Computed values

| Compound | Space group | Case | Functional | Remark | Result |
|---|---|---|---|---|---|
| Ba3CuV4P8O32 | P1 | - | r2SCAN+U | the magnetic order is undecided | largest local moment 0.82 μ_B; μ0M 0.05 T; ferromagnetic stabilization energy relative to the lowest competing magnetic order -5 meV per magnetic atom |
| HfZnCs2S4 | Fddd | - | r2SCAN meta-GGA | - | shear modulus 8 GPa; Young's modulus E 20 GPa |
| GaInF6 (01-15) | R-3 | - | r2SCAN+rVV10 | - | semilocal IP 11.25 eV; electron affinity χ from a semilocal functional 5.72 eV |
| Ga4Cu3Ni8Ge2Si2 | Amm2 | - | r2SCAN meta-GGA | - | bulk modulus B0 160 GPa |
| NiY2Lu | Pnma | - | r2SCAN meta-GGA | - | total magnetic moment per atom 0.1 μB per atom |
| Sc2SiO5 | P2_1/c | Cu_i defect | the study of a defect (r2SCAN, against HSE06's band edges) | - | formation energy of the defect with the Fermi level at mid-gap, under growth conditions that favour it 2.70 eV; formation energy of interstitial Cu at mid-gap, referenced to elemental Cu 2.70 eV |
| ReNbO6 | P-1 | - | r2SCAN+rVV10 | - | density 6.30 g/cc; energy above the convex hull of competing phases 100 meV per atom; energy of cohesion 6.10 eV/atom |
| Hf6Pb3C4 | P-6m2 | - | r2SCAN meta-GGA | - | average volume per atom 18 Å3/atom |
| AlGa2Ir2Fe (001) | P4/nmm | - | r2SCAN meta-GGA | on (001), nearest to Ga | dissociative adsorption barrier of gas-phase H2 (r2SCAN) 0.06 eV; TS energy for H2 bond scission calculated with the r2SCAN meta-GGA 0.06 eV |
| WScC2 | Fd-3m | - | r2SCAN meta-GGA | - | average volume per atom 11 Å3/atom |
| AlCdSbS | R3m | - | HSE06 hybrid DFT | - | computed smallest direct band-gap energy Eg,dir 1.05 eV |
| TiHf2O6 | P2_1/c | - | r2SCAN meta-GGA | - | energy gain on self-trapping of an excess electron 0.83 eV; depth of the electron polaron state below the conduction band minimum 1.65 eV; self-trapping energy EST of an electron polaron on a metal or metalloid atom 0.83 eV |
| Hf2NaB5 | R-3m | - | r2SCAN meta-GGA | - | total magnetic moment per atom 0.0 μB per atom |
| CoFe3 (110) | P4/mmm | slab: large | r2SCAN meta-GGA | - | ΔE_N* (r2SCAN) -1.16 eV |
| Hf2Al2O7 | Fd-3m | - | HSE06 hybrid DFT | - | computed smallest direct band-gap energy Eg,dir 4.78 eV; computed band gap including spin-orbit coupling 4.71 eV |
| YSmGe2 | Pmn2_1 | - | GGA-PBEsol | - | mean E_vac for a set of vacancies 2.10 eV |
| Cu10Ni5C2 | P3m1 | - | r2SCAN meta-GGA | - | formation energy per atom 0.1 eV/atom |
| Gd12Al16Si3O48 | R3 | - | HSE06 hybrid DFT | - | computed bandgap energy 5.3 eV |
| Al8LaSr3 | Pmma | - | r2SCAN meta-GGA | the magnetic order is undecided | total magnetic moment per atom 0.1 μB per atom |
| Ag2CuPt3 | P-3m1 | - | r2SCAN meta-GGA | - | average volume per atom 15 Å3/atom |
| CdMgTe2 (112) | P-4m2 | - | r2SCAN meta-GGA | - | adsorption energy of the undissociated H2 molecule with the r²SCAN meta-GGA -0.09 eV |
| Ga2Cu2Li4Cs4Se5S3 | P1 | - | r2SCAN meta-GGA | - | formation energy per atom -1.2 eV/atom |
| NaSr2Zr5Zn14 | R3m | - | r2SCAN+rVV10 | - | formation energy per atom -0.3 eV/atom |
| Ta2Se5 | P2_1/m | - | r2SCAN+rVV10 | - | formation energy per atom -0.8 eV/atom |